DFT results

Task: estimate the r2SCAN meta-GGA result for Ra2AgO3 [Immm].
Answer: states at the Fermi level per eV per atom of its element (Ag 4d) 0.20, states at the Fermi level per eV per atom of its element (Ra 6d) 0.009 and states at the Fermi level per eV per atom of its element (O 2p) 0.12